First-principles data

crystal, system, theory, remark, maximum potential energy along the trajectory relative to the perfect crystal [eV]
HfO2, "lattice Hf atom given an initial recoil energy, baddeleyite, monoclinic angle β = 99°, a < b < c, 7 O nearest neighbours, 192-atom box at 0 K, PKA kicked along [-1 0.71 -0.52], 22° off the direction to a bonded neighbour, path passing 0.8 Å from the O atom 4.9 Å in front, single trajectory with a 32.6 eV PKA", DFT (r2SCAN), not checked against measurements, 24.02